Simulation summary

Crystal	Symmetry	Case	Method	Remark	Result
SnBeS2	P3m1	in the BeZnS2 lattice	DFT-PBEsol	doubtful	average Fermi velocity 4.649 10⁵ m/s
hcp Mg	P63/mmc	-	DFT-PBEsol	doubtful	average Fermi velocity 9.210 10⁵ m/s
bcc Ba	-	-	DFT (LDA)	doubtful	average Fermi velocity 3.792 10⁵ m/s
B2 PdMg	-	(001)-plane biaxial strain: +2%	DFT-r2SCAN	doubtful	average Fermi velocity 7.778 10⁵ m/s; strain energy per atom -4.380 meV per atom
LiMg	P-6m2	-	DFT-PBE	doubtful	average Fermi velocity 8.162 10⁵ m/s
InAg3	Pmm2	-	DFT-PBEsol	doubtful	average Fermi velocity 10.18 10⁵ m/s
MoNb	Pm-3m	-	DFT-PBEsol	doubtful	average Fermi velocity 8.540 10⁵ m/s
B2 IrAl	Pm-3m	-	RPBE	-	average Fermi velocity 3.811 10⁵ m/s; isotropic shear modulus μ (Hill approximation) 91.89 GPa; Young's modulus (Voigt–Reuss–Hill average) 242.9 GPa; elastic modulus C11 299.7 GPa; elastic modulus C12 190.9 GPa; elastic modulus C44 130.6 GPa
TiSe	P-6m2	-	DFT-PBEsol	-	average Fermi velocity 2.328 10⁵ m/s
D022 Al3V	I4/mmm	uniaxially strained by +1.5% along [110]	DFT-r2SCAN	-	average Fermi velocity 2.224 10⁵ m/s; strain energy per atom 3.038 meV per atom; uniaxial tensile stress (negative in compression) 4.393 GPa
ZrZn	Pm-3m	-	DFT (LDA)	doubtful	average Fermi velocity 2.989 10⁵ m/s
alpha-Ta2C	P-3m1	at a pressure of 3 GPa	rSCAN	doubtful	average Fermi velocity 4.553 10⁵ m/s